Simulation summary

Q: What does DFT-r2SCAN give for NaIn(CO3)2 in R-3?
A: The electron density of states mass is 1.9 m_e, the effective density of conduction states at 300 K is 6.8e+19 per cm³, the distance to the next conduction band is 1.73 eV, the hole mass is 4.8 m_e, the hole density of states mass is 27 m_e and the effective density of valence states at 300 K is 3.4e+21 per cm³.

Q: What does r2SCAN+rVV10 give for Rb4ClF3 in No. 65?
A: The electron density of states mass is 0.47 m_e, the effective density of conduction states at 300 K is 8e+18 per cm³, the distance to the next conduction band is 1.21 eV, the hole mass is 4.1 m_e, the hole density of states mass is 7.3 m_e and the effective density of valence states at 300 K is 4.9e+20 per cm³.

Task: estimate the r2SCAN+rVV10 result for C14H9Cl2NO5 in No. 2.
Answer: electron density of states mass 14 m_e, effective density of conduction states at 300 K 1.3e+21 per cm³, distance to the next conduction band 0.00 eV, hole mass 6.3 m_e, hole density of states mass 6.5 m_e and effective density of valence states at 300 K 4.2e+20 per cm³

Task: estimate the DFT-r2SCAN result for CaGeO2(OH)2 in Cc.
Answer: electron density of states mass 0.45 m_e, effective density of conduction states at 300 K 7.6e+18 per cm³, distance to the next conduction band 2.65 eV, hole mass 3.3 m_e, hole density of states mass 9.8 m_e and effective density of valence states at 300 K 7.7e+20 per cm³

Task: estimate the DFT-r2SCAN result for PbUSiO6·H2O in No. 14.
Answer: electron density of states mass 23 m_e, effective density of conduction states at 300 K 2.7e+21 per cm³, distance to the next conduction band 0.00 eV, hole mass 3.5 m_e, hole density of states mass 4.8 m_e and effective density of valence states at 300 K 2.6e+20 per cm³

Task: estimate the DFT-r2SCAN result for Na2Pb3HfS6 in C2/m.
Answer: electron density of states mass 1.1 m_e, effective density of conduction states at 300 K 2.7e+19 per cm³, distance to the next conduction band 0.26 eV, hole mass 0.38 m_e, hole density of states mass 0.40 m_e and effective density of valence states at 300 K 6.3e+18 per cm³

Task: estimate the r2SCAN+rVV10 result for Ca3SnTe4 in No. 123.
Answer: electron density of states mass 0.49 m_e, effective density of conduction states at 300 K 8.6e+18 per cm³, distance to the next conduction band 0.09 eV, hole mass 0.11 m_e, hole density of states mass 0.57 m_e and effective density of valence states at 300 K 1.1e+19 per cm³

Task: estimate the r2SCAN+rVV10 result for As2Te2Se in No. 166.
Answer: electron density of states mass 0.19 m_e, effective density of conduction states at 300 K 2e+18 per cm³, distance to the next conduction band 0.24 eV, hole mass 0.32 m_e, hole density of states mass 1.3 m_e and effective density of valence states at 300 K 3.9e+19 per cm³

Q: What does r2SCAN+rVV10 give for C4H10Bi in P21/c?
A: The electron density of states mass is 1.8 m_e, the effective density of conduction states at 300 K is 6.2e+19 per cm³, the distance to the next conduction band is 0.48 eV, the hole mass is 1.7 m_e, the hole density of states mass is 2.2 m_e and the effective density of valence states at 300 K is 8.3e+19 per cm³.

Q: What does r2SCAN+rVV10 give for K2YPuTe4 in P2/m?
A: The electron density of states mass is 12 m_e, the effective density of conduction states at 300 K is 1e+21 per cm³, the distance to the next conduction band of its spin is 0.02 eV, the hole mass is 0.65 m_e, the hole density of states mass is 0.86 m_e and the effective density of valence states at 300 K is 2e+19 per cm³.

Q: What does r2SCAN+rVV10 give for ordered KI0.375Br0.5Cl0.125 in No. 166?
A: The electron density of states mass is 0.38 m_e, the effective density of conduction states at 300 K is 5.8e+18 per cm³, the distance to the next conduction band is 0.94 eV, the hole mass is 3.9 m_e, the hole density of states mass is 5.9 m_e and the effective density of valence states at 300 K is 3.6e+20 per cm³.

Q: What does DFT-r2SCAN give for KErP2S7 in No. 14?
A: The electron density of states mass is 5.6 m_e, the effective density of conduction states at 300 K is 3.3e+20 per cm³, the distance to the next conduction band is 0.00 eV, the hole mass is 4.1 m_e, the hole density of states mass is 5.5 m_e and the effective density of valence states at 300 K is 3.2e+20 per cm³.

Q: What does DFT-r2SCAN give for La2O2(O2) in No. 12?
A: The electron density of states mass is 2.9 m_e, the effective density of conduction states at 300 K is 1.3e+20 per cm³, the distance to the next conduction band is 0.53 eV, the hole mass is 3.4 m_e, the hole density of states mass is 5.8 m_e and the effective density of valence states at 300 K is 3.5e+20 per cm³.

Task: estimate the DFT-r2SCAN result for OsBeSi in No. 107.
Answer: electron density of states mass 1.4 m_e, effective density of conduction states at 300 K 4.1e+19 per cm³, distance to the next conduction band 2.27 eV, hole mass 0.31 m_e, hole density of states mass 0.86 m_e and effective density of valence states at 300 K 2e+19 per cm³

Task: estimate the DFT-r2SCAN result for MgInTiS4 in No. 74.
Answer: electron density of states mass 1.1 m_e, effective density of conduction states at 300 K 2.9e+19 per cm³, distance to the next conduction band of its spin 0.01 eV, hole mass 3.7 m_e, hole density of states mass 6.0 m_e and effective density of valence states at 300 K 3.7e+20 per cm³

Q: What does DFT-r2SCAN give for GeSi2S6 in No. 15?
A: The electron density of states mass is 0.73 m_e, the effective density of conduction states at 300 K is 1.6e+19 per cm³, the distance to the next conduction band is 0.89 eV, the hole mass is 1.2 m_e, the hole density of states mass is 1.4 m_e and the effective density of valence states at 300 K is 4.1e+19 per cm³.

Task: estimate the r2SCAN+rVV10 result for SrHBr3 in No. 33.
Answer: electron density of states mass 0.36 m_e, effective density of conduction states at 300 K 5.5e+18 per cm³, distance to the next conduction band 0.34 eV, hole mass 3.7 m_e, hole density of states mass 3.2 m_e and effective density of valence states at 300 K 1.4e+20 per cm³

Task: estimate the r2SCAN+rVV10 result for CaAcPS in No. 160.
Answer: electron density of states mass 0.95 m_e, effective density of conduction states at 300 K 2.3e+19 per cm³, distance to the next conduction band 2.81 eV, hole mass 1.1 m_e, hole density of states mass 1.7 m_e and effective density of valence states at 300 K 5.6e+19 per cm³

Q: What does DFT-r2SCAN give for IrAsSe in No. 198?
A: The electron density of states mass is 0.97 m_e, the effective density of conduction states at 300 K is 2.4e+19 per cm³, the distance to the next conduction band is 0.30 eV, the hole mass is 0.52 m_e, the hole density of states mass is 2.8 m_e and the effective density of valence states at 300 K is 1.2e+20 per cm³.

Q: What does r2SCAN+U+rVV10 give for MnAl2I6Cl2 in No. 12?
A: The electron density of states mass is 4.7 m_e, the effective density of conduction states at 300 K is 2.6e+20 per cm³, the distance to the next conduction band of its spin is 0.11 eV, the hole mass is 2.4 m_e, the hole density of states mass is 2.3 m_e and the effective density of valence states at 300 K is 8.9e+19 per cm³.

Task: estimate the r2SCAN+rVV10 result for Cs2B2S7 in C2/c.
Answer: electron density of states mass 3.4 m_e, effective density of conduction states at 300 K 1.6e+20 per cm³, distance to the next conduction band 0.02 eV, hole mass 7.3 m_e, hole density of states mass 7.6 m_e and effective density of valence states at 300 K 5.2e+20 per cm³

Task: estimate the DFT-r2SCAN result for Na3UPu2S6 in No. 12.
Answer: electron density of states mass 6.2 m_e, effective density of conduction states at 300 K 3.8e+20 per cm³, distance to the next conduction band of its spin 0.03 eV, distance to the conduction bottom of the other spin 0.93 eV, hole mass 3.5 m_e and hole density of states mass 6.6 m_e

Q: What does r2SCAN+rVV10 give for ordered Cs0.8K0.2I in No. 139?
A: The electron density of states mass is 0.35 m_e, the effective density of conduction states at 300 K is 5.3e+18 per cm³, the distance to the next conduction band is 0.18 eV, the hole mass is 4.0 m_e, the hole density of states mass is 7.4 m_e and the effective density of valence states at 300 K is 5e+20 per cm³.

Q: What does DFT-r2SCAN give for Cu2FeSnSe4 in I-42m?
A: The electron density of states mass is 1.6 m_e, the effective density of conduction states at 300 K is 5e+19 per cm³, the distance to the next conduction band of its spin is 0.18 eV, the hole mass is 0.87 m_e, the hole density of states mass is 1.4 m_e and the effective density of valence states at 300 K is 4.3e+19 per cm³.

Task: estimate the r2SCAN+rVV10 result for PrSI in No. 166.
Answer: electron density of states mass 3.6 m_e, effective density of conduction states at 300 K 1.7e+20 per cm³, distance to the next conduction band 0.65 eV, hole mass 0.94 m_e, hole density of states mass 0.92 m_e and effective density of valence states at 300 K 2.2e+19 per cm³

Q: What does r2SCAN+rVV10 give for C17H17ClN2O2 in No. 7?
A: The electron density of states mass is 15 m_e, the effective density of conduction states at 300 K is 1.4e+21 per cm³, the distance to the next conduction band is 0.00 eV, the hole mass is 37 m_e, the hole density of states mass is 11 m_e and the effective density of valence states at 300 K is 9.6e+20 per cm³.

Q: What does r2SCAN+rVV10 give for TlGdZnS3 in No. 63?
A: The electron density of states mass is 2.9 m_e, the effective density of conduction states at 300 K is 1.3e+20 per cm³, the distance to the next conduction band of its spin is 0.00 eV, the hole mass is 1.0 m_e, the hole density of states mass is 1.4 m_e and the effective density of valence states at 300 K is 4.3e+19 per cm³.

Q: What does DFT-r2SCAN give for lithium hexafluorogermanate (Li2GeF6) in No. 150?
A: The electron density of states mass is 0.82 m_e, the effective density of conduction states at 300 K is 1.9e+19 per cm³, the distance to the next conduction band is 1.15 eV, the hole mass is 22 m_e, the hole density of states mass is 32 m_e and the effective density of valence states at 300 K is 4.6e+21 per cm³.

Task: estimate the r2SCAN+U+rVV10 result for K2Mn3Br2Cl6 in No. 166.
Answer: electron density of states mass 6.6 m_e, effective density of conduction states at 300 K 4.3e+20 per cm³, distance to the next conduction band of its spin 0.01 eV, hole mass 2.5 m_e, hole density of states mass 9.2 m_e and effective density of valence states at 300 K 7e+20 per cm³

Task: estimate the DFT-r2SCAN result for TlRhMo2O8 in No. 164.
Answer: electron density of states mass 14 m_e, effective density of conduction states at 300 K 1.3e+21 per cm³, distance to the next conduction band 0.06 eV, hole mass 2.7 m_e, hole density of states mass 9.0 m_e and effective density of valence states at 300 K 6.8e+20 per cm³

Task: estimate the DFT-r2SCAN result for Na2Eu(CO3)F3 in No. 61.
Answer: electron density of states mass 34 m_e, effective density of conduction states at 300 K 5e+21 per cm³, distance to the next conduction band of its spin 0.00 eV, distance to the conduction bottom of the other spin 3.87 eV, hole density of states mass 18 m_e and effective density of valence states at 300 K 2e+21 per cm³

Q: What does r2SCAN+rVV10 give for LaScTe3 in Pnma?
A: The electron density of states mass is 1.9 m_e, the effective density of conduction states at 300 K is 6.6e+19 per cm³, the distance to the next conduction band is 0.00 eV, the hole mass is 0.34 m_e, the hole density of states mass is 0.37 m_e and the effective density of valence states at 300 K is 5.7e+18 per cm³.